- Cd2Pb2SeTe3 in No. 38: r2SCAN+rVV10 calculated band gap 0.6 eV
- TlNO2 in No. 152, +2.4% biaxial strain in the (0001) plane, other dimensions held: RS-DDH calculated band gap 4.1 eV